DFT results

At the HSE level, a (01-12)-oriented surface of V2Fe3Ge2 [R3m] (top layer 2 V, then 2 Fe, from the bulk band edges) shows an ionization potential of 4.20 eV.
At the r²SCAN level, a (100)-oriented surface of copper(II) niobate [Pbcn] (top layer a half-occupied layer of Cu, then O, from the bulk band edges) shows an ionization potential of 6.86 eV.
At the HSE level, a (110)-oriented surface of rubidium fluosilicate [Fm-3m] (top layer 2 F, then Rb2SiF2, from the bulk band edges) shows an ionization potential of 10.07 eV.
At the r²SCAN level, a (110)-oriented surface of CaBi2O4 [C2/c] (top layer Bi, then CaO3, from the bulk band edges) shows an ionization potential of 4.94 eV.
At the r²SCAN level, a (010)-oriented surface of TlCuHfS3 [Cmcm] (top layer Tl, then 2 S, from the bulk band edges) shows an ionization potential of 4.07 eV.
At the HSE level, the (01-11) surface of Mg3Ta6O11 [P-3m1] (ending in Ta4O5 over Mg, from the bulk band edges) shows an ionization potential of 3.93 eV.
At the r2SCAN+rVV10 level, a (311)-oriented surface of vanadia [C2/m] (top layer a half-occupied layer of O, then V, a half-occupied layer of O and O, from the bulk band edges) shows an ionization potential of 8.53 eV.
According to HSE, a (0001)-oriented surface of trisodium arsenide [P63/mmc] (top layer Na, then NaAs, from the bulk band edges) has an ionization potential of 2.95 eV.
At the HSE level, the (211) surface of La3Au3Sb4 [I-43d] (ending in Sb over La, from the bulk band edges) shows an ionization potential of 4.27 eV.
According to r2SCAN+U, the (001) surface of MnP2O6 [C2/c] (ending in 2 O over O and P, from the bulk band edges) has an ionization potential of 7.25 eV.
At the HSE level, a (011)-oriented surface of ordered Sn0.75Ge0.25O2 [Immm] (top layer 2 O, then 2 Sn, from the bulk band edges) shows an ionization potential of 9.32 eV.
At the HSE level, a (001)-oriented surface of Rb2Se5 [P212121] (top layer Rb, then Se, from the bulk band edges) shows an ionization potential of 4.11 eV.
According to r2SCAN+rVV10, a (100)-oriented surface of copper iodate [P21/m] (top layer O, then I and 4 O, from the bulk band edges) has an ionization potential of 6.89 eV.
At the HSE level, a (001)-oriented surface of BT4 [Pmmn] (top layer 2 O, then O, from the bulk band edges) shows an ionization potential of 8.28 eV.
At the HSE level, a (001)-oriented surface of ordered Mg0.25Cd0.75Te [Amm2] (top layer a half-occupied layer of Cd, then 2 Te, from the bulk band edges) shows an ionization potential of 5.68 eV.
At the r²SCAN level, a (21-34)-oriented surface of Gd6MoO12 [R-3] (top layer GdO2, then Gd4MoO8, from the bulk band edges) shows an ionization potential of 5.33 eV.
At the HSE level, a (100)-oriented surface of Cs3SbS4·H2O [P21/c] (top layer S, then Cs, from the bulk band edges) shows an ionization potential of 5.78 eV.
According to r²SCAN, a (01-18)-oriented surface of ordered Ga0.5Al0.5P [R3m] (top layer GaAlP2, then GaAlP2, from the bulk band edges) has an ionization potential of 5.69 eV.
According to r²SCAN, a (20-1)-oriented surface of NiCr2Se4 [C2/m] (top layer Se, then Cr, from the bulk band edges) has an ionization potential of 5.34 eV.
At the HSE level, the (001) surface of Mg6Sn2Ge [Immm] (ending in Mg2Sn over Mg2Ge, from the bulk band edges) shows an ionization potential of 4.09 eV.
According to HSE, a (001)-oriented surface of ordered In0.25Al0.75N [Cm] (top layer In, then N, from the bulk band edges) has an ionization potential of 4.81 eV.
According to r2SCAN+rVV10, a (010)-oriented surface of SrNi(CN)4·5H2O [C2/m] (top layer 2 H, then 2 H and 2 N, from the bulk band edges) has an ionization potential of 6.28 eV.
At the HSE level, a (100)-oriented surface of Ca4GeN4 [P21/c] (top layer Ca, then N, from the bulk band edges) shows an ionization potential of 3.32 eV.
At the HSE level, a (111)-oriented surface of CuCoF4 [Cmmm] (top layer 2 F, then CuCo, from the bulk band edges) shows an ionization potential of 7.87 eV.